Simulation summary

With r2SCAN+rVV10, we obtain for a free-standing (001) film of 6 cation layers cut from polar orthorhombic (Pca21) Hf0.5Zr0.5O2 (polar axis c, Hf and Zr in alternate planes, with 1 × (O replaced by N on the positive face and H⁺ added on the negative face) per 26 Å² cell) (remark: not checked against measurements) an effective coordination number in cation layer 1 (counted from the polarization's positive face) of 5.1, an effective coordination number in cation layer 2 (counted from the polarization's positive face) of 6.2, an effective coordination number in cation layer 3 (counted from the polarization's positive face) of 6.8, an effective coordination number in cation layer 4 (counted from the polarization's positive face) of 6.8, an effective coordination number in cation layer 5 (counted from the polarization's positive face) of 6.7 and an effective coordination number in cation layer 6 (counted from the polarization's positive face) of 5.7.

Calculations on a Ti atom (in C9H21O3Ti; bonded to 3 O, and to 2 O of the surface) of the adsorbed product of the step O-H* + Ti(OiPr)4 → O-Ti(OiPr)3* + iPrOH on hydroxylated anatase TiO<sub>2</sub>(001) slab with 4.7 terminally bound OH per nm² of surface (at a coverage of 0.78/nm²) with r2SCAN+rVV10 (remark: the real surface's full reconstruction is left out; the product may have lower forms) yield a shortest bond length Ti-O of 1.78 Å, a longest bond length Ti-O of 1.89 Å, a shortest bond length Ti-O (to the surface) of 1.92 Å, a longest bond length Ti-O (to the surface) of 2.19 Å and a height above the adsorbate-free surface's top heavy atom of 1.3 Å.

With binary-encounter-Bethe (BEB) theory on Hartree-Fock orbitals with an ωB97M-V threshold, we obtain for gaseous SiHFBrI (name: bromofluoroiodosilane) (remark: not checked against measurements) an electron-impact ionization rate coefficient (Maxwellian electrons, kT = 2 eV) of 3.6e-16 m³/s, an electron-impact ionization rate coefficient (Maxwellian electrons, kT = 3 eV) of 3e-15 m³/s, an electron-impact ionization rate coefficient (Maxwellian electrons, kT = 5 eV) of 1.9e-14 m³/s and an electron-impact ionization rate coefficient (Maxwellian electrons, kT = 10 eV) of 9.4e-14 m³/s.

Calculations on the bound O–vacancy pair, with the vacancy on the Al site, in Al<sub>3</sub>Sc in Pm-3m, No. 221 (O coordination: 3 Al + 2 Sc, incl. E<sub>f</sub>(V_Al) vs. elemental Al, O source: H<sub>2</sub>O, H<sub>2</sub> released) with RPBE on rescaled r2SCAN geometries (remark: not checked against measurements) yield a solution energy (without zero-point energy) of 0.91 eV and a solution energy (with zero-point energy from r2SCAN) of 0.68 eV.

With DD-PBE0, we obtain for interstitial O in a non-crystalline In-Ga-Zn mixed oxide (In:Ga:Zn = 4:1:1 by moles of metal) (site forming a peroxide in charge state 0, one O bonded to Zn (2.01 Å) and two In (2.21 and 2.65 Å), the other to two In (2.20 and 2.26 Å)) (remark: a learned potential made the glass; not checked against measurements, and a related check on crystals missed; a single hole may be bound too weakly; one site in one model; includes a lasting rearrangement of the glass) a transition level below conduction band (0/-1) of 0.12 eV, a transition level below conduction band (-1/-2) of 1.11 eV, a transition level above valence band (0/-1) of 2.92 eV and a transition level above valence band (-1/-2) of 1.93 eV.

Calculations on a Zn atom (neighbours O at 1.93, 1.99 and 2.04 Å; H at 1.76 Å; nearest metal Zn at 3.02 Å; 1.76 Å from the defect) at an O vacancy holding two H (charge +2; as one H on metal and a hydroxyl; the missing O was bonded to 1 In, 1 Ga and 1 Zn; nearest metals Zn at 1.9 Å, In at 2.1 Å, Ga at 2.7 Å, Zn at 3.4 Å and Zn at 3.4 Å) in InGaZnO<sub>4</sub> in a low-density amorphous state at 5.53 g/cm³ with r²SCAN (remark: not checked against measurements; a learned potential made the glass; without the cell's charged background, about 0.2 eV higher per unit of positive charge; with the core hole its sign may differ) yield an initial-state Zn 1s binding-energy shift (relative to its element's mean in the defect-free film) of 0.95 eV and an initial-state Zn 1s binding-energy shift (relative to the same atom without the defect) of 0.67 eV.

With collision theory for hard spheres 5 Å across, we obtain for WCl<sub>5</sub> + SiH<sub>2</sub> → W(SiH<sub>2</sub>Cl)Cl<sub>4</sub> (insertion, gas phase) (remark: not checked against measurements; no saddle was found, and the real rate may be far lower; may be far slower at low pressure) a log10 of an upper bound on the rate constant in cm³ molecule⁻¹ s⁻¹ (100 °C, high-pressure limit) of -9.4, a log10 of an upper bound on the rate constant in cm³ molecule⁻¹ s⁻¹ (200 °C, high-pressure limit) of -9.3, a log10 of an upper bound on the rate constant in cm³ molecule⁻¹ s⁻¹ (300 °C, high-pressure limit) of -9.3 and a log10 of an upper bound on the rate constant in cm³ molecule⁻¹ s⁻¹ (400 °C, high-pressure limit) of -9.2.

Calculations on N on O's site in a stack of monoclinic HfO<sub>2</sub>(010) between TiN(001) electrodes with 3.7 more O per nm² (2.1 Å from the outermost electrode layer at interface 1, site with 2 Hf + 1 Ti nearest neighbours, areal density 9.4×10¹³ cm⁻²) with HSE06 (remark: one site in one model; not checked against measurements) yield a formation energy at the electrode's Fermi level (against N2 molecules and O2 molecules) of 3.23 eV.

With r2SCAN with HSE06 band edges, we obtain for an Ag interstitial in rutile SnO<sub>2</sub> (dopant-favourable growth limit, μ_Ag − μ_Ag(elemental) = 0 eV) (remark: a lower state may be missing; not checked against measurements) a formation energy with Fermi level at valence band top (charge +2) of 0.37 eV, a formation energy with Fermi level at valence band top (charge +1) of 1.80 eV and a formation energy with Fermi level in mid gap of 3.22 eV.

Calculations on 2,2,6,6-tetramethyl-3,5-heptanedione (enol) adsorbed on amorphous SiO2 with 4.1 Si-CH3 per nm² (coverage 0.34 per nm², reacted: C12H23O2 (with CH3 from the surface, on Si)) with RPBE-D3//r2SCAN+rVV10 (remark: not checked against measurements; one small patch, and a learned potential made the glass; other products may be lower) yield a reactive adsorption energy from the gas (negative if exothermic) of -0.80 eV.

Calculations on the gas-phase reaction Al(CH3CH(CH3)O)(CH3)2 + SiH(OSiH3)3 → AlH(CH3CH(CH3)O)(CH3) + Si(CH3)(OSiH3)3 (second reactant: a molecular model of a hydride; surface modeled: silica) with ωB97X-D3(BJ) yield a Al-C distance (reacting bond in the first reactant) of 1.95 Å, a Al-C Mayer bond order (reacting bond in the first reactant) of 1.08, a Hirshfeld charge on the Al in the first reactant of 0.61 e, a Si-H distance (reacting bond in the second reactant) of 1.47 Å, a Si-H Mayer bond order (reacting bond in the second reactant) of 0.97 and a Hirshfeld charge on the Si at the reaction site in the second reactant of 0.56 e.

With ωB97M-V/SMD//B3LYP-D4 with 12 explicit outer waters, we obtain for the aqueous half-reaction [CrF4(H2O)2]⁻ + e⁻ ⇌ [CrF4(H2O)]²⁻ + H2O (remark: the method's mean absolute error on like measurements is 0.19 V) a standard reduction potential vs SHE of -1.00 V.